Calculated properties

crystal	symmetry	functional	result
MnCaBa2O6	C2/c	r²SCAN+U	nearest-neighbour bond length d(Mn–O) 1.86 Å; nearest-neighbour bond length d(Ca–O) 2.25 Å; nearest-neighbour bond length d(Ba–O) 2.86 Å
Tl2CsIF2	P21/m	r²SCAN+rVV10	iodine 5p occupation number per atom 5.4; centre of gravity of the occupied I 5p states with respect to the top of the valence band -0.87 eV; fluorine 2p occupation number per atom 5.7; centre of gravity of the occupied F 2p states with respect to the top of the valence band -2.87 eV
Pd5SbSe2	I4/mmm	r²SCAN+rVV10	λ_dip (reflectance) 700 nm; minimum reflectance of the dip 52 %
half-Heusler HfIrBi	F-43m	DFT (r2SCAN)	absorption cross section per unit volume of a small sphere in water from 400 to 700 nm 4.5 μm²/μm³; absorption cross section per unit volume of a small sphere in water from 700 to 1350 nm 1.5 μm²/μm³
AgInS2	Pmn21	r²SCAN+rVV10	ΔE_f -0.47 eV per atom
Ag6IF12	R-3	hybrid DFT (HSE06)	calculated E_g (one spin channel) 3.48 eV
SrCu2In3	P6/mmm	DFT (r2SCAN)	interband imaginary permittivity ε″ at 0.5 eV 13; interband imaginary permittivity ε″ at 0.75 eV 22; interband imaginary permittivity ε″ at 1 eV 45; interband imaginary permittivity ε″ at 1.25 eV 46; interband imaginary permittivity ε″ at 1.5 eV 27; interband imaginary permittivity ε″ at 2 eV 17
Co2TaSc2	Immm	DFT (r2SCAN)	bulk modulus of elasticity 115 GPa